| crystal | space group | case | functional | remark | formation energy [eV] |
|---|---|---|---|---|---|
| orthorhombic MoW2Nb2Ta | Amm2 | neutral Nb vacancy (V(Nb)) (14-fold site), 24-atom supercell, referenced to the pure elements | TM | doubtful: it includes the strain energy of another functional's geometry | 3.86 |
| La2Pt3AgGe4 | P-4m2 | neutral Pt vacancy (4-fold site), 30-atom cell, from the pure elements | GGA-PBEsol | - | 1.90 |
| orthorhombic IrZrAs | Imm2 | neutral As self-interstitial (As(i)), 24-atom supercell, referenced to the pure elements | GGA-PBEsol | - | 2.76 |
| CaOCl | - | neutral Cl vacancy (V(Cl)) in a sheet, 24-atom supercell, referenced to the pure elements | SevenNet-l3i5+D3(BJ) (machine-learned potential) | - | 2.98 |
| monoclinic RhY2Si2 | C2/m | neutral Y antisite on the Rh site (Y(Rh)), 30-atom supercell, referenced to the pure elements | HSE06 hybrid DFT | doubtful: it includes the strain energy of another functional's geometry | 3.24 |
| trigonal PdMnP | P31m | neutral P vacancy (V(P)) (9-fold site), 27-atom supercell, referenced to the pure elements | SCAN | doubtful: it includes the strain energy of another functional's geometry | 2.23 |
| Ba8Bi5Se | I-4 | neutral Ba interstitial, 28-atom cell, from the pure elements | GGA-PBEsol | - | -0.06 |
| WMo3Cu2Al10 | Cmmm | neutral Al-on-Mo antisite (next to 12 Al), 32-atom cell, from the pure elements | vdW-DF3-opt2 | doubtful: it includes the strain energy of another functional's geometry | 2.13 |